| crystal | space group | system | method | remark | smallest-magnitude principal value of the ⁷⁵As hyperfine tensor [MHz] | principal HFCC A(⁷⁵As), intermediate in magnitude [MHz] | principal HFCC A(⁷⁵As), greatest in magnitude [MHz] |
|---|---|---|---|---|---|---|---|
| zinc-blende GaAs | F-43m, No. 216 | Pt_Ga, charge -2, spin 1/2, about Cs symmetry, nucleus: As with 4 Ga at 2.45 to 2.47 Å, 6.1 Å from the atom with the most spin, mean of 2 alike | HSE06 | the isotropic part lacks core polarization; in a test radical the isotropic part was over 25% off the all-electron value | 39.5 | 40.2 | 63.0 |
| 4H-SiC | - | As_Si–Mg_Si complex, 4H polytype, charge 0, spin 1/2, on the quasi-cubic site of Si and the quasi-cubic site of Si, about C1 symmetry, nucleus: As with 4 C at 1.86 to 1.93 Å, part of the defect, 5.01 Å from the atom with the most spin | HSE06 | the isotropic part lacks core polarization; in a test radical the isotropic part was over 25% off the all-electron value | -0.27 | -0.69 | 3.34 |